DFT results

HfSiO4 [I41/amd], B on Si's site, charge 0, spin 1/2, about Cs symmetry, nucleus: Hf with 8 O at 2.12 to 2.31 Å, 4.42 Å from the atom with the most spin by DFT-HSE06 (remark: the isotropic part lacks core polarization) => principal component of A(¹⁷⁷Hf) with the smallest absolute value -1.85 MHz, principal component of A(¹⁷⁷Hf) with the second-largest magnitude -1.90 MHz, principal component of A(¹⁷⁷Hf) with the largest absolute value -2.06 MHz
HfO2 [Pca21], C on O's site, charge +1, spin 1/2, on the O site with 4 Hf at a mean 2.18 Å, about C1 symmetry, nucleus: Hf with 6 O at 2.02 to 2.35 Å and 1 C at 2.51 Å, 2.51 Å from the atom with the most spin by DFT-HSE06 (remark: the electron may be partly the host's own; the isotropic part lacks core polarization) => principal component of A(¹⁷⁷Hf) with the smallest absolute value 21.5 MHz, principal component of A(¹⁷⁷Hf) with the second-largest magnitude 22.4 MHz, principal component of A(¹⁷⁷Hf) with the largest absolute value 42.8 MHz
HfZrO4 [Pc], vacancy of Zr, polar orthorhombic phase, Hf and Zr in alternate (001) planes, charge -1, spin 1/2, about C1 symmetry, nucleus: Hf with 7 O at 2.02 to 2.24 Å, 4.57 Å from the atom with the most spin by DFT-HSE06 (remark: the state is in doubt; the isotropic part lacks core polarization) => principal component of A(¹⁷⁷Hf) with the smallest absolute value 0.61 MHz, principal component of A(¹⁷⁷Hf) with the second-largest magnitude 0.63 MHz, principal component of A(¹⁷⁷Hf) with the largest absolute value 2.09 MHz